{"formula": "pristine molybdenum (110) substrate", "case": "Si atom (bonded to H and 3 Cl) of intact adsorbed SiHCl3, adsorption density 0.89 nm⁻²", "xc": "r²SCAN ΔSCF on r²SCAN+rVV10 geometries", "remark": "its lab check passed, but had no case like this; at best metastable, as a reacted form is lower", "core-level Si 2p3/2 binding energy (from the Fermi level, calibrated to one measured line) [eV]": 103.08}
{"formula": "amorphous InGaZnO4 (cooled at 270 K/ps)", "case": "O atom (bonded to 1 Ga and 2 Zn; 2.78 Å from the defect) at an O vacancy holding one H (charge -1; as H on metal; the missing O was bonded to 1 In, 1 Ga and 2 Zn; nearest metals Ga at 1.9 Å, In at 2.2 Å, Zn at 2.2 Å, Zn at 2.7 Å and Zn at 3.6 Å)", "xc": "r2SCAN", "remark": "not checked against measurements; a learned potential made the glass; it may ionize in a larger cell; metals trap two of the electrons, and in HSE06 such forms are almost never as stable as charge +1; without the cell's charged background, about 0.2 eV higher per unit of positive charge; with the core hole its sign may differ", "initial-state O 1s binding-energy shift (relative to its element's mean in the defect-free film) [eV]": -0.69, "initial-state O 1s binding-energy shift (relative to the same atom without the defect) [eV]": -0.15}